Q: What does r2SCAN on HSE06 geometries give for Al on Hf's site next to a vacancy of O in HfZrO4 (Pc) (polar orthorhombic phase, Hf and Zr in alternate (001) planes, charge 0, spin 1/2, on the O site with 2 Hf and 2 Zr at a mean 2.19 Å, about C1 symmetry, nucleus: Zr with 6 O at 2.03 to 2.26 Å, 3.52 Å from the atom with the most spin) (remark: hardly checked against measurements for such a metal; much of the isotropic part may be the PAW potential's error; the isotropic part is numerically unsure by about 3 MHz; the orbital term is left out, and may be large; the isotropic part lacks core polarization; in a test radical the isotropic part was over 25% off the all-electron value)?
A: The isotropic ⁹¹Zr hyperfine coupling a is -55.7 MHz.

Q: What does DD-PBE0 on HSE06 geometries give for Al substituting for Zr (AlZr) in monoclinic ZrO₂ (P2₁/c) (charge 0, spin 1/2, about C1 symmetry, nucleus: Zr with 7 O at 2.04 to 2.30 Å, 4.77 Å from the atom with the most spin) (remark: a lower, rearranged state exists; the isotropic part is numerically unsure by about 3 MHz; the isotropic part lacks core polarization)?
A: The isotropic ⁹¹Zr hyperfine coupling a is -0.21 MHz.

Q: What does HSE06 give for Zr substituting for Al (ZrAl) in α-Al₂O₃ (R-3c) (charge -1, spin 1, about C3 symmetry, nucleus: Zr with 6 O at 2.12 to 2.23 Å, part of the defect and with the most spin) (remark: hardly checked against measurements for such a metal; much of the isotropic part may be the PAW potential's error; the isotropic part is numerically unsure by about 3 MHz; the orbital term is left out, and may be large; the isotropic part lacks core polarization)?
A: The isotropic ⁹¹Zr hyperfine coupling a is 124 MHz.

Q: What does HSE06 give for Zr on Si's site in alpha-quartz SiO2 (P3221) (charge -1, spin 1/2, about C2 symmetry, nucleus: Zr with 4 O at 2.00 to 2.02 Å, part of the defect and with the most spin) (remark: hardly checked against measurements for such a metal; a lower, rearranged state exists; much of the isotropic part may be the PAW potential's error; the isotropic part is numerically unsure by about 3 MHz; the orbital term is left out, and may be large; the isotropic part lacks core polarization)?
A: The isotropic ⁹¹Zr hyperfine coupling a is -291 MHz.